DFT results

| compound | space group | functional | result |
|---|---|---|---|
| orthorhombic LiMoP | #59 | r²SCAN | ΔH<sub>f</sub> -0.59 eV per atom |
| VO(AsO4) | P4/n | HSE | theoretical energy band gap 3.66 eV |